DFT results

LDA predicts that ordered Cs0.75Li0.25Br in No. 221 has a volume of 40.1 Å³/atom.